First-principles data

PHCl + H channel of gas-phase PH2Cl dissociation / CCSD(T)//ωB97X-D3(BJ) (remark: not checked against measurements) / bond dissociation energy at 0 K: 3.26 eV